Computed values

| Crystal | Space group | Case | Theory | Remark | Result |
|---|---|---|---|---|---|
| amorphous In-Ga-Zn oxide (In:Ga:Zn = 2:3:1) | - | H atom (neighbours Zn at 1.75 Å (which has 4 O), Ga at 2.19 Å (4 O); nearest O at 2.02 and 2.40 Å) at interstitial H (charge 0; as H on metal; nearest metals Zn at 1.8 Å, Ga at 2.2 Å, In at 2.5 Å, Ga at 3.2 Å and Ga at 3.4 Å) | r2SCAN | a learned potential made the glass; the structure isn't a minimum in HSE06; this form is never the stable one in HSE06 | isotropic ¹H hyperfine coupling 767 MHz; principal ¹H hyperfine value (smallest in size) 765 MHz; principal ¹H hyperfine value (middle in size) 767 MHz; principal ¹H hyperfine value (largest in size) 770 MHz |
| cation-deficient wurtzite Zn₀.₆₇Mg₀.₃₃O with 2.08% of cation sites vacant to compensate Al on 4.17% of cation sites | - | no applied stress, one SQS realization with cell contents Zn₂₉Mg₁₆Al₂O₄₈ | HSE06 | not checked against measurements | lattice constant a 3.249 Å; lattice constant c 5.172 Å |
| hydrogenated amorphous silicon nitride (SiN:H) with 20% H (modelled as Si44N62H26) | - | reaction Si-H + NH3 → Si-NH2 + H2 of one molecule with one Si-H bond, lowest found in a search over such bonds | PBE0-D3(BJ) on r²SCAN+rVV10 geometries | barely checked against measurements; the glass is a bond-switching model; probably about 0.2 eV too low, to judge by coupled cluster on molecules | transition-state energy (relative to the free gas and the empty glass) 0.77 eV |
| reaction RuCp2* → Ru(cyclo[CCHCHCHCH])(Cp)* + H* on Ru(10-11) | - | - | rev-vdW-DF2 | - | C-H distance in the transition state (breaking bond) 1.55 Å; magnitude of the transition state's imaginary frequency (rigid slab) 872 cm-1; net Bader charge on the adsorbate in the transition state -0.25 e; zero-point correction to the forward barrier -0.18 eV |
| Ta₂O₅ with an amorphous structure | - | one He atom, at the minimum-energy site of one simulation cell, centre 2.41 Å from the closest atom of the guest-free glass, closest contact He···O = 2.46 Å | rev-vdW-DF2 on r²SCAN+rVV10 geometries | not checked against measurements; a learned potential made the glass | solution energy (from the free gas, negative if bound) 0.06 eV |
| CuMg₄Y | Cmmm | DFT-r2SCAN optimised structure, c_0 < a_0 < b_0 | PBEsol + Boltzmann transport with a constant relaxation time | the same calculation in r2SCAN missed its lab check on Hall coefficients for a constant mean free path; a component's sign depends on the scattering that is assumed; so anisotropic that a polycrystal's value can lie far from the mean | ordinary weak-field Hall coefficient at 295 K (negative if electron-like) (field along a) 0.176 ×10⁻¹⁰ m³/C; ordinary weak-field Hall coefficient at 295 K (negative if electron-like) (field along b) 0.404 ×10⁻¹⁰ m³/C; ordinary weak-field Hall coefficient at 295 K (negative if electron-like) (field along c) -1.67 ×10⁻¹⁰ m³/C; ordinary weak-field Hall coefficient at 295 K (negative if electron-like) (averaged over directions) -0.363 ×10⁻¹⁰ m³/C |
| amorphous InGaZnO4 (cooled at 3 K/ps) | - | Zn atom (bonded to 4 O and 1 H; to 4 O without the defect; 1.97 Å from the defect) at interstitial H (charge -1; as H on metal; nearest metals Zn at 1.8 Å, Zn at 2.0 Å, Ga at 2.0 Å, Ga at 2.8 Å and Zn at 3.1 Å) | r2SCAN | not checked against measurements; a learned potential made the glass; usually not the lowest form at this charge; without the cell's charged background, about 0.2 eV higher per unit of positive charge; with the core hole its sign may differ | initial-state Zn 1s binding-energy shift (relative to its element's mean in the defect-free film) -0.21 eV; initial-state Zn 1s binding-energy shift (relative to the same atom without the defect) -0.11 eV |
| monoclinic hafnium oxide | - | Pb on the Hf site, charge 0, atom: O with 3 Hf at 2.17 to 2.23 Å and 1 Pb at 2.18 Å, 2.2 Å from the defect | r2SCAN | - | Bader charge of O (ground state) -1.27 e; change in the Bader charge of O (from the perfect crystal) 0.08 e |
| unrelaxed (coherent) Si₀.₅Ge₀.₅(001)-(2×1) layer with the in-plane lattice of Si, −2.0% strain, Cl-terminated surface | - | reaction SiH4(g) + Cl* → H* + SiH3Cl(g) (exchange with a surface group; the two bonds swap partners) at a surface Si atom, A = 2.36 nm² per surface cell | HSE06-D3(BJ)//r²SCAN+rVV10 | not checked against measurements; one random arrangement of the alloy | activation barrier (from the adsorbed state) 1.47 eV; transition-state energy (relative to the separated reactants) 1.29 eV; reverse barrier (from the adsorbed products) 1.41 eV; overall barrier (largest rise from any state to a later one, desorption included) 1.47 eV |
| β-Si₃N₄(0001) surface with 6.0 OH and 6.0 NH groups per nm² | - | Hf atom (in C6H18HfN3; bonded to 3 N, and to O of the surface) of the adsorbed product of the step O-H* + Hf(NMe2)4 → O-Hf(NMe2)3* + HNMe2, θ = 0.67 nm⁻² | HSE06 ΔSCF on r²SCAN+rVV10 geometries | its lab check passed, but had no case like this; the surface is metastable, as it has a lower form; its calibration, in a metal, may not carry over; the product may have lower forms; less sure for a transition metal in a compound | core-level Hf 4f7/2 binding energy (from the vacuum level of the adsorbate-free surface, calibrated to one measured line) 20.79 eV |
| iridium | Fm3̄m | tensile axis ∥ [210], all other σ_ij = 0 | r2SCAN | past the first instability in r2SCAN | true tensile stress (at 8.8% tensile strain) 32.1 GPa; true tensile stress (at 10% tensile strain) 32.9 GPa; true tensile stress (at 11.2% tensile strain) 32.2 GPa; true tensile stress (at 12.5% tensile strain) 30.5 GPa |
| TS1 (aqueous Si–Ge cleavage by H₂F₃⁻, SiH₂(GeH₃)-GeH₃ cluster model of SiGe) | - | 3 further explicit waters, etchant at 1 mol/L, associative path; at this point: Si-F forms and 2 H transfers | ωB97M-V/SMD//B3LYP-D4 | - | Si-Ge Wiberg bond order (bond to the leaving group) 0.98; intrinsic atomic orbital charge on the central Si 0.48 e; intrinsic atomic orbital charge on the leaving Ge 0.20 e; Si-F Wiberg bond order (forming bond) 0.18 |
| amorphous phase of In-Ga-Zn-O with 4:1:1 cation stoichiometry | - | O atom (neighbours Ga at 1.80 Å (which has 4 O), Ga at 1.92 Å (5 O), In at 2.11 Å (5 O); 3.92 Å from the defect) at interstitial H (charge -1; as H on metal; nearest metals In at 1.8 Å, Zn at 2.1 Å, In at 2.6 Å, Zn at 2.8 Å and In at 3.0 Å) | r²SCAN ΔSCF | not checked against measurements; a learned potential made the glass; usually not the lowest form at this charge; without the cell's charged background, about 0.2 eV higher per unit of positive charge | core-level O 1s binding-energy shift (relative to its element's mean in the defect-free film) 0.05 eV |
| (110) surface of rock salt (Fm-3m) MgO | - | with water at a chemical potential of -1.5 eV from a free molecule's energy at 0 K, lowest termination found | r²SCAN+rVV10 | this method missed its lab check | surface energy 1.74 J/m² |
| aqueous [Sn(C2H3O2)(OH)5]²⁻ | - | octahedral, singlet, ligand bound by 1 carboxyl O; ligand, in any protonation state: acetate | B3LYP-D4/C-PCM with no outer waters | - | bond length from Sn to the ligand's carboxyl O 2.221 Å; shortest bond length from Sn to hydroxide 2.057 Å; longest bond length from Sn to hydroxide 2.086 Å |
| Cu(acac)2 adsorbed on bare Cu(111) | - | molecular adsorbate, areal density 0.67 nm⁻² | rev-vdW-DF2 | - | shortest bond from adsorbate Cu to surface Cu 2.53 Å |